DFT results

(Ta2O5)0.6(La2O3)0.4 glass
functional: r²SCAN
remark: a learned potential made the glass
DC dielectric constant: 19.8

(HfO2)0.837(Ta2O5)0.163 glass
functional: r²SCAN
remark: a learned potential made the glass
DC dielectric constant: 18.1

Ge35Te27Se38 glass
functional: r²SCAN
remark: a learned potential made the glass
DC dielectric constant: 14.9

amorphous Al52Si48 oxynitride with 47% N
functional: r²SCAN
remark: a learned potential made the glass
DC dielectric constant: 8.08

Ga30Ge28Se42 glass
functional: r²SCAN
remark: a learned potential made the glass
DC dielectric constant: 16.2

(Nb2O5)0.351(TiO2)0.649 glass
functional: r²SCAN
remark: a learned potential made the glass
DC dielectric constant: 27.9

Si0.67Zr0.17Al0.09Mg0.07O1.191N0.463 glass
functional: r²SCAN
remark: a learned potential made the glass
DC dielectric constant: 8.16

Si93O7 glass (2.470 g/cc)
functional: r²SCAN
remark: a learned potential made the glass
DC dielectric constant: 16.0

amorphous Ta66Ge17Ti17 oxide
functional: r²SCAN
remark: a learned potential made the glass
DC dielectric constant: 16.9

(Al2O3)0.187(SrO)0.36(HfO2)0.307(Nb2O5)0.147 glass
functional: r²SCAN
remark: a learned potential made the glass
DC dielectric constant: 14.6

(Al2O3)0.77(BaO)0.23 glass
functional: r²SCAN
remark: a learned potential made the glass
DC dielectric constant: 9.66

amorphous As24Ge21Te30Se25
functional: r²SCAN
remark: a learned potential made the glass
DC dielectric constant: 17.4

(Ta2O5)0.37(ZrO2)0.356(TiO2)0.274 glass
functional: r²SCAN
remark: a learned potential made the glass
DC dielectric constant: 22.0

(SiO2)0.729(Li2O)0.105(ZrO2)0.166 glass
functional: r²SCAN
remark: a learned potential made the glass
DC dielectric constant: 6.48

(SnO2)0.667(In2O3)0.233(Al2O3)0.1 glass
functional: r²SCAN
remark: a learned potential made the glass
DC dielectric constant: 14.8

Si53N30H17 glass (at.%, 2.178 g/cc)
functional: r²SCAN
remark: a learned potential made the glass
DC dielectric constant: 8.73

(SnO2)0.5(GeO2)0.3(ZnO)0.2 glass
functional: r²SCAN
remark: a learned potential made the glass
DC dielectric constant: 12.8

(TiO2)0.757(Ga2O3)0.183(GeO2)0.059 glass
functional: r²SCAN
remark: a learned potential made the glass
DC dielectric constant: 21.1

(HfO2)0.529(SiO2)0.413(Al2O3)0.058 glass
functional: r²SCAN
remark: a learned potential made the glass
DC dielectric constant: 10.1

amorphous Al37Si34Zr15B14 oxynitride with 33% N
functional: r²SCAN
remark: a learned potential made the glass
DC dielectric constant: 8.79

(SiO2)0.772(B2O3)0.17(CaO)0.058 glass
functional: r²SCAN
remark: a learned potential made the glass
DC dielectric constant: 3.87

Si0.64Mg0.36O1.017N0.415 glass
functional: r²SCAN
remark: a learned potential made the glass
DC dielectric constant: 7.39

(SiO2)0.53(CaO)0.47 glass
functional: r²SCAN
remark: a learned potential made the glass
DC dielectric constant: 8.79

(GeO2)0.609(La2O3)0.149(TiO2)0.241 glass
functional: r²SCAN
remark: a learned potential made the glass
DC dielectric constant: 14.8